According to r2SCAN meta-GGA, an In atom (bonded to 5 O; to 6 O without the defect; 3.64 Å from the defect) at an O vacancy holding one H (charge -1; as H on metal; the missing O was bonded to 3 In; nearest metals In at 1.8 Å, In at 2.0 Å, In at 2.5 Å, Zn at 2.6 Å and In at 3.6 Å) in amorphous mixed oxide of indium, gallium and zinc in the atomic proportions 3:1:1 (remark: such values missed their lab check, which had only other elements; a learned potential made the glass; metals trap two of the electrons, and in HSE06 such forms are almost never as stable as charge +1) has a ¹¹⁵In nuclear quadrupole coupling constant (C_Q) of -354 MHz and a quadrupolar asymmetry of 0.37.